Crystal & Space group & Theory & Remark & Formation energy per atom [eV per atom] \\
\hline
monoclinic TiHfN & No. 6 & PBEsol & - & -1.42 \\
trigonal Bi$_{2}$TlIn & No. 156 & PBE & - & 0.11 \\
trigonal ordered Sn$_{0.125}$Ge$_{0.75}$Si$_{0.125}$ & No. 156 & LDA & - & 0.05 \\
Au3AsS3 & R3m & r2SCAN & - & 0.26 \\
tetragonal NaPAsI & No. 99 & r2SCAN+rVV10 & doubtful: it includes the strain energy of another functional's geometry & -0.33 \\
Ti2SC & P63/mmc & PBEsol & - & -1.39 \\
Zn2HfGeO6 & R3 & MACE-MPA-0 (machine-learned potential) & - & -2.22 \\
rhombohedral AlGaNSb & No. 160 & PBE+D4 & - & -0.13 \\